B2GP-PLYP-D3(BJ)//ωB97X-D3(BJ) predicts that gaseous PCl2(NEtMe) (name: dichloro(ethylmethylamino)phosphine) (remark: not checked against measurements) has an ionisation energy (vertical) of 9.24 eV, an adiabatic EA of 0.80 eV and a negative-ion vertical detachment energy of 3.02 eV.